amorphous In-Ga-Zn oxide (In:Ga:Zn = 2:3:1), O atom (bonded to 3 In and 1 Zn; 2.67 Å from the defect) at an O vacancy (charge 0; the missing O was bonded to 2 In, 1 Ga and 1 Zn; nearest metals Zn at 1.6 Å, Ga at 1.7 Å, In at 2.4 Å, In at 2.6 Å and In at 3.5 Å)
functional: LAK on r²SCAN geometries
remark: such values missed their lab check; a learned potential made the glass
C_Q(¹⁷O): 2.82 MHz

Ga-Zn-O in the amorphous phase (Ga:Zn at. ratio 2:1), O atom (bonded to 2 Ga and 1 Zn; 2.38 Å from the defect) at interstitial H (charge -1; as H on metal; nearest metals Ga at 1.6 Å, Zn at 2.1 Å, Ga at 2.3 Å, Ga at 2.9 Å and Ga at 3.1 Å)
functional: HSE06 on r²SCAN geometries
remark: such values missed their lab check; a learned potential made the glass; usually not the lowest form at this charge; includes a lasting rearrangement of the glass
C_Q(¹⁷O): 3.60 MHz